Simulation summary

1. tetragonal Au3 In1 N4 Sr4 (I4mm, No. 107): DFT (r2SCAN) D(E) averaged from about 0.4 eV below to about 0.4 eV above E_F 0.684 states/eV per atom
2. tetragonal C1 Cr1 N2 Ti2 (I4mm, No. 107), vanadium substituting for chromium, 20% V substitution: OFR2 (remark: not the ground state; doubtful) D(E) averaged from about 0.4 eV below to about 0.4 eV above E_F 0.311 states/eV per atom, spin polarization ratio near the Fermi energy -12.67 %, net magnetic moment of the simulation cell (spin only) 7.171 Bohr magnetons, largest local spin magnetic moment μ_spin 2.371 Bohr magnetons